L12 Al$_{3}$Sc, Al-site Ga | PBEsol (remark: not checked against measurements) | change in formation energy at a hydrostatic volume change of -1.5% -9 meV | change in formation energy at a hydrostatic volume change of +1.5% 8 meV | change in formation energy at -2% biaxial strain in the (001) plane in the most favourable orientation -22 meV | change in formation energy at +2% biaxial strain in the (001) plane in the most favourable orientation 12 meV | change in formation energy at -1% strain under uniaxial stress along [100] in the most favourable orientation -5 meV | change in formation energy at +1% strain under uniaxial stress along [100] in the most favourable orientation 2 meV
clean Ru(0001) surface, reaction Hf(MeCp)2Me(OMe) → C14H19HfO* + H* (by C-H scission; Hf(MeCp)2Me(OMe) = methoxo(methyl)bis(methylcyclopentadienyl)hafnium) at a full inhibitor layer of ethanol (bound by EtOH → C2H5O* + ½ H2; 5.7 per nm²), simulation cell cross-section 1.57 nm² | optB88-vdW//r2SCAN+rVV10 (remark: not checked against measurements; an unconfirmed saddle) | transition-state energy (relative to the separated reactants) 1.02 eV | activation barrier (from the adsorbed state) 1.86 eV | shift of the transition-state energy by the inhibitor (inhibited less uninhibited surface, each at its best site) 2.60 eV